Q: What does B3LYP-D4/C-PCM give for the second transition state in the aqueous cleavage of the Hf-O bond of Hf(OH)3-OY(OH)2(H2O) (a cluster model of doped or mixed HfO2) by HF (3 further explicit waters, etchant at 1 mol/L, a path on which the metal first binds the new group; at this point: Hf-O breaks and H transfer)?
A: The d(Hf–O) for the bond to the leaving group is 2.493 angstrom and the magnitude of the imaginary vibrational frequency is 1024 cm-1.

Q: What does r²SCAN give for Ta_i diffusion in zinc-blende InP (path: the lowest for long-range travel, charge +4) (remark: this method missed its lab check)?
A: The migration energy E_m at ΔV/V_0 = -1.5% (hydrostatic) is 1.911 eV, the migration energy E_m at ΔV/V_0 = +1.5% (hydrostatic) is 1.843 eV, the lowest migration barrier over all orientations under -2% biaxial strain in the (001) plane is 1.926 eV, the lowest migration barrier over all orientations under +2% biaxial strain in the (001) plane is 1.827 eV, the diffusion barrier for the most favourable orientation under uniaxial [110] loading, strain -1% is 1.885 eV and the diffusion barrier for the most favourable orientation under uniaxial [110] loading, strain +1% is 1.865 eV.

Q: What does r²SCAN molecular dynamics give for the recoil ejection of Al from the surface of bare a-Al2O3 surface (19.55 eV Al recoil perpendicular to and away from the surface, site 1.23 Å below the outermost atom, 4 Al–O surface bonds, cell area 1.11 nm², 0 K, one run) (remark: a learned potential made the glass)?
A: The pull-back force on Al at 4.62 fs is 4.59 eV/Å, the pull-back force on Al at 9.54 fs is 6.32 eV/Å, the pull-back force on Al at 14.04 fs is 5.47 eV/Å, the pull-back force on Al at 20.08 fs is 6.11 eV/Å, the pull-back force on Al at 27.04 fs is 2.49 eV/Å and the pull-back force on Al at 33.41 fs is 2.29 eV/Å.

Task: estimate the r²SCAN result for an O atom (bonded to 1 In and 3 Ga; to 1 In and 2 Ga without the defect; 2.87 Å from the defect) at interstitial H (charge -1; as H on metal; nearest metals Ga at 1.5 Å, Ga at 2.6 Å, Ga at 2.7 Å, In at 2.8 Å and Ga at 3.1 Å) in amorphous In-Ga-O with In:Ga = 1:5 (remark: such values missed their lab check; a learned potential made the glass; usually not the lowest form at this charge; includes a lasting rearrangement of the glass).
Answer: electric quadrupole coupling constant C_Q of the O-17 nucleus -2.23 MHz and quadrupolar asymmetry parameter η_Q 0.19